First-principles data

HfS5TeTiZr (#1)
functional: DFT-LDA
remark: doubtful: it includes the strain energy of another functional's geometry
energy of mixing from HfZrTiS6 and HfZrTiTe6 in the P312 structure: 11.89 meV/atom

HfS3Te3TiZr (#1)
functional: r2SCAN+rVV10
remark: doubtful: it includes the strain energy of another functional's geometry
energy of mixing from HfZrTiS6 and HfZrTiTe6 in the P312 structure: 16.03 meV/atom